First-principles data

compound, space group, case, functional, remark, axial ⁹¹Zr hyperfine coupling b (A∥ = a + 2b) [MHz]
m-ZrO₂, -, "complex of a H interstitial and Ta replacing Zr, charge +1, spin 1/2, about C1 symmetry, nucleus: Zr with 7 O at 2.05 to 2.26 Å, 3.54 Å from the atom with the most spin", HSE06, hardly checked against measurements for such a metal; this charge is never the stable one; the isotropic part lacks core polarization, 0.52
ordered Hf₀.₅Zr₀.₅O₂, "Pc, No. 7", "complex of Si replacing Hf and Ga replacing Hf, polar orthorhombic phase, Hf and Zr in alternate (001) planes, charge 0, spin 1/2, about C1 symmetry, nucleus: Zr with 7 O at 2.01 to 2.39 Å, 2.39 Å from the atom with the most spin", DD-PBE0 on HSE06 geometries, "a lower, rearranged state exists; the isotropic part lacks core polarization", -0.36
orthorhombic hafnium oxide (HfO₂), "Pca2₁, No. 29", "complex of Zr replacing Hf and Sc replacing Hf, charge 0, spin 1/2, about C1 symmetry, nucleus: Zr with 7 O at 2.02 to 2.29 Å, part of the defect, 3.73 Å from the atom with the most spin", HSE06, the electron may be partly the host's own; the isotropic part lacks core polarization, -0.14